DFT results

OFR2 gives ScHf2Al3 (Imma) (remark: doubtful: it includes the strain energy of another functional's geometry) an enthalpy of formation of -0.39 eV atom⁻¹.
SG4 gives CaMgGa2(110) (Fm-3m) (4.9 Å thick film) (remark: doubtful) a workfunction of 3.00 eV.
HSE06 predicts that a rhodium-on-gallium substitution (Rh_Ga) in wolframite-type GaTaO4 (P2/c) (substituted fraction x = 1/4) (remark: doubtful: it includes the strain energy of another functional's geometry) has a substitution energy E_sub of 2.56 eV.
optB88-vdW gives a neutral indium self-interstitial (In_i) in Sr6AgIn (C2/m) (supercell size: 32 atoms, reference: pure elements) (remark: doubtful: it includes the strain energy of another functional's geometry) an E_f of -0.74 eV.
MS1 predicts that the neutral manganese vacancy (V_Mn) (next to 4 Nb and 4 Ta) in TaNb2Mn3 (P4/mmm) (24-atom simulation cell) has a DOS within ~0.4 eV of EF of 0.395 states/eV per atom.
r2SCAN+rVV10+SOC gives AuAg(10-11) (P-3m1) (9.6 Å thick film) a DOS within ~0.2 eV of EF of 0.278 states/eV per atom.
r²SCAN predicts that a neutral Ca vacancy in CaRh2Ge2 (I4/mmm) (25-atom cell, from the pure elements) has an E_f of 3.33 eV.
sX-LDA gives the (10-11) surface of CsSrBr3 (R-3) (13.4 Å film) a computed minimum direct band gap of 4.657 eV.
r²SCAN predicts that a germanium-on-nitrogen substitution (Ge_N) in LiCa2NSe (P4/mmm) (substituted fraction x = 1/8) has a substitution energy E_sub of 4.22 eV.
rVV10 gives a phosphorus-on-oxygen substitution (P_O) (2-fold site) in KN2O2SF5 (P2_1/m) (substituted fraction x = 1/8) a net spin magnetic moment per cell of 1 Bohr magnetons and a maximum local spin moment of 0.255 Bohr magnetons.
PBEsol gives a neutral Zn vacancy (site 2 of 2) in ScZn2SbO6 (R3) (40-atom cell) a net spin magnetic moment per cell of 2 Bohr magnetons and a maximum local spin moment of 0.166 Bohr magnetons.
GW (G0W0 from r2SCAN) gives Cs3TeO4F (P-43m) a computed widest DOS gap near the Fermi level EF of 6.370 eV and a computed highest occupied to lowest unoccupied eigenvalue gap of 6.370 eV.
TASK predicts that SrSn5(010) (Immm) (13.9 Å thick film) (remark: doubtful) has a DOS within ~0.2 eV of EF of 0.472 states/eV per atom.
r²SCAN gives a neutral Zn-on-Cu antisite (site 1 of 2) in PtCu6Zn (P4/mmm) (32-atom cell) an average displacement of first-nearest-neighbor atoms away from the defect site of 0.017 Å and a max. displacement of host atoms of 0.043 Å.
HSE06 predicts that In4AlAs3Sb2(11-20) (R3m) (6.5 Å thick film) has a computed minimum direct band gap of 1.023 eV.
HISS gives Ti2MoFe(110) (P4/mmm) (4.3 Å thick film) a computed bandgap energy of 0.00 eV.